Calculated properties

* Si(110) with one H on every top Si atom and 9.6 per nm² of further H added, recoil ejection of H from the surface, individual trajectory of hydrogen recoiling perpendicularly outward from the very top of the slab, initial kinetic energy 3.933 eV, 1 H–Si bond to the surface, 0 K, 1.25 nm² cell: r2SCAN molecular dynamics atomic-sphere magnetic moment of the H at t = 2.07 fs 0.00 μ_B, atomic-sphere magnetic moment of the H at t = 4.78 fs 0.00 μ_B, atomic-sphere magnetic moment of the H at t = 8.86 fs 0.32 μ_B, atomic-sphere magnetic moment of the H at t = 14.74 fs 0.36 μ_B